DFT results

Ge9Si (space group I-4m2), [100]–[001] shear strain: +1.5%
functional: PBE+D3(BJ)
lowest optical phonon at the zone centre (negative if imaginary): 60.79 cm⁻¹

PdCo3Fe4 (space group Cmmm)
functional: MACE-MPA-0 (machine-learned potential)
lowest optical phonon at the zone centre (negative if imaginary): 111.9 cm⁻¹